DFT results

formula; space group; theory; result; observed
GaRhF6; C2/m; r2SCAN+rVV10 shifted to the HSE06 gap; "long-wavelength index of refraction 1.65; clamped-ion dielectric permittivity ε(∞) 2.71; optical constant n at 589 nm 1.67; optical birefringence (λ → ∞) 0.125; birefringence at a wavelength of 589 nm 0.136; V_d 42"; -
NH4VBP2O8(OH); P21/c, monoclinic; r2SCAN+U shifted to the HSE06 gap; "long-wavelength index of refraction 1.61; clamped-ion dielectric permittivity ε(∞) 2.58; optical constant n at 589 nm 1.62; optical birefringence (λ → ∞) 0.034; birefringence at a wavelength of 589 nm 0.039; V_d 59"; -
Li7B18Cl; Amm2, orthorhombic; r2SCAN shifted to the HSE06 gap; "long-wavelength index of refraction 2.53; clamped-ion dielectric permittivity ε(∞) 6.39; optical constant n at 589 nm 2.69; optical birefringence (λ → ∞) 0.012; birefringence at a wavelength of 589 nm 0.031; threshold energy for direct absorption of 1 per micrometer 2.82 eV"; -
(NH4)2Nd2(CO3)(C2O4)3·2H2O; P-1; r2SCAN+rVV10 shifted to the HSE06 gap; "long-wavelength index of refraction 1.63; clamped-ion dielectric permittivity ε(∞) 2.67; optical constant n at 589 nm 1.65; optical birefringence (λ → ∞) 0.082; birefringence at a wavelength of 589 nm 0.088; V_d 53"; -
Cs3Nb2Br9; P63/mmc, hexagonal; r2SCAN+rVV10 shifted to the HSE06 gap; "long-wavelength index of refraction 2.24; clamped-ion dielectric permittivity ε(∞) 5.02; optical constant n at 589 nm 1.96; optical birefringence (λ → ∞) 0.599; birefringence at a wavelength of 589 nm 0.101; threshold energy for direct absorption of 1 per micrometer 1.21 eV"; -
NaLiPbO3; C2/m; r2SCAN shifted to the HSE06 gap; "long-wavelength index of refraction 2.00; clamped-ion dielectric permittivity ε(∞) 4.00; optical constant n at 589 nm 2.08; optical birefringence (λ → ∞) 0.073; birefringence at a wavelength of 589 nm 0.080; V_d 15"; -
Cu2CdTe3O8Cl2; P2/c, monoclinic; r2SCAN+rVV10 shifted to the HSE06 gap; "long-wavelength index of refraction 1.98; clamped-ion dielectric permittivity ε(∞) 3.90; optical constant n at 589 nm 2.02; optical birefringence (λ → ∞) 0.121; birefringence at a wavelength of 589 nm 0.140; V_d 28"; -
CsNaRe2O8; P-3m1; r2SCAN shifted to the HSE06 gap; "long-wavelength index of refraction 1.70; clamped-ion dielectric permittivity ε(∞) 2.90; optical constant n at 589 nm 1.73; optical birefringence (λ → ∞) 0.005; birefringence at a wavelength of 589 nm 0.006; V_d 33"; -
SrSnO3 (strontium stannate); C2/m, monoclinic; r2SCAN shifted to the HSE06 gap; "long-wavelength index of refraction 1.86; clamped-ion dielectric permittivity ε(∞) 3.45; optical constant n at 589 nm 1.89; optical birefringence (λ → ∞) 0.051; birefringence at a wavelength of 589 nm 0.056; V_d 34"; -
CuMgNiF6; P42nm, tetragonal; r2SCAN+U shifted to the HSE06 gap; "long-wavelength index of refraction 1.47; clamped-ion dielectric permittivity ε(∞) 2.16; optical constant n at 589 nm 1.48; optical birefringence (λ → ∞) 0.007; birefringence at a wavelength of 589 nm 0.006; V_d 80"; -
Li3Mg2NpO6; C2/m; r2SCAN shifted to the HSE06 gap; "long-wavelength index of refraction 1.85; clamped-ion dielectric permittivity ε(∞) 3.42; optical constant n at 589 nm 1.88; optical birefringence (λ → ∞) 0.102; birefringence at a wavelength of 589 nm 0.107; V_d 38"; -
C10H14N2NiO6; P21, monoclinic; r2SCAN+rVV10 shifted to the HSE06 gap; "long-wavelength index of refraction 1.62; clamped-ion dielectric permittivity ε(∞) 2.62; optical constant n at 589 nm 1.64; optical birefringence (λ → ∞) 0.110; birefringence at a wavelength of 589 nm 0.122; V_d 37"; -
CsTl2LaCl6; R3, rhombohedral; r2SCAN+rVV10 shifted to the HSE06 gap; "long-wavelength index of refraction 1.77; clamped-ion dielectric permittivity ε(∞) 3.14; optical constant n at 589 nm 1.81; optical birefringence (λ → ∞) 0.021; birefringence at a wavelength of 589 nm 0.023; V_d 30"; -
orthorhombic silver indium selenide; -; r2SCAN+rVV10 shifted to the HSE06 gap; "long-wavelength index of refraction 2.71; clamped-ion dielectric permittivity ε(∞) 7.33; optical constant n at 589 nm 2.82; optical birefringence (λ → ∞) 0.014; birefringence at a wavelength of 589 nm 0.050; threshold energy for direct absorption of 1 per micrometer 1.12 eV"; "AgInSe2 (I-42d): electronic permittivity = 7.2 (298 K), size of the birefringence = 0.003 (ne > no); AgInSe2 (chalcopyrite, I-42d): refractive index = 2.62 (at 10600 nm)"
Mn3Pa2O8; C2/m; r2SCAN+U shifted to the HSE06 gap; "long-wavelength index of refraction 2.18; clamped-ion dielectric permittivity ε(∞) 4.74; optical constant n at 589 nm 2.30; optical birefringence (λ → ∞) 0.068; birefringence at a wavelength of 589 nm 0.091; threshold energy for direct absorption of 1 per micrometer 2.71 eV"; -
Cs4La3BiS8; R-3m; r2SCAN shifted to the HSE06 gap + spin-orbit coupling; "long-wavelength index of refraction 2.28; clamped-ion dielectric permittivity ε(∞) 5.21; optical constant n at 589 nm 2.44; optical birefringence (λ → ∞) 0.119; birefringence at a wavelength of 589 nm 0.165; V_d 9.0"; -